Calculated properties

* Si2CGe in Cm, neutral Si vacancy (site 1 of 6), 36-atom cell, from the pure elements: GGA-PBE (remark: doubtful: it includes the strain energy of another functional's geometry) formation energy -0.4 eV
* ZrCuSiAs in P4/nmm, neutral Cu-on-Si antisite, 32-atom cell, from the pure elements: GGA-PBE (remark: doubtful: it includes the strain energy of another functional's geometry) formation energy 0.8 eV
* Sc3AlN4 in C2/m, No. 12, neutral Al vacancy defect, pure-element reservoirs, 32-atom supercell: SevenNet-l3i5 (machine-learned potential) formation energy 6.0 eV
* GeSi3 in Pm, No. 6, neutral Si vacancy defect (site 9 of 9), Ge-rich case, periodic cell with 24 atoms: WC (remark: doubtful: it includes the strain energy of another functional's geometry) formation energy 2.9 eV
* ReRuB4 in P-6m2, neutral C interstitial, 24-atom cell, from the pure elements: WC (remark: doubtful: it includes the strain energy of another functional's geometry) formation energy 5.4 eV
* Ru2GaAl in P4/mmm, No. 123, neutral Ru vacancy defect, pure-element reservoirs, 32-atom supercell: GGA-PBEsol formation energy 1.2 eV
* Al2TeSe in R3m, No. 160, neutral Se vacancy defect, pure-element reservoirs, 28-atom supercell: PBE+D3(BJ) formation energy 3.7 eV
* GeSiO4 in P-421m, neutral Si-on-Ge antisite, 24-atom cell, from the pure elements: GGA-PBEsol (remark: doubtful) formation energy -2.8 eV
* α-SnO in P4/nmm, No. 129, neutral Sn vacancy defect, O-rich case, periodic cell with 32 atoms: DFT-LDA formation energy -0.8 eV
* WMo3S8 in Pmm2, No. 25, neutral S vacancy defect (site 2 of 4), pure-element reservoirs, 24-atom supercell: PET-OMat-S (machine-learned potential) (remark: doubtful: it includes the strain energy of another functional's geometry) formation energy 2.8 eV
* BaSrHf2O6 in Cmmm, No. 65, neutral O vacancy defect (site 1 of 2), pure-element reservoirs, 30-atom supercell: optB88-vdW (remark: doubtful: it includes the strain energy of another functional's geometry) formation energy 7.3 eV
* Ca2Si3C in R32, No. 155, neutral Ca vacancy defect (next to 4 C, 6 Ca and 10 Si), pure-element reservoirs, 24-atom supercell: PET-OMat-S (machine-learned potential) formation energy 1.3 eV